Simulation summary

r2SCAN+rVV10 predicts that melt-quenched amorphous La0.59Hf0.41O1.71 (remark: a learned potential made the glass) has a vibrational specific heat (harmonic, T = 100 K) of 0.146 J/g·K, a vibrational specific heat (harmonic, T = 150 K) of 0.207 J/g·K, a vibrational specific heat (harmonic, T = 200 K) of 0.251 J/g·K, a vibrational specific heat (harmonic, T = 250 K) of 0.281 J/g·K, a vibrational specific heat (harmonic, T = 300 K) of 0.302 J/g·K and a vibrational specific heat (harmonic, T = 400 K) of 0.327 J/g·K.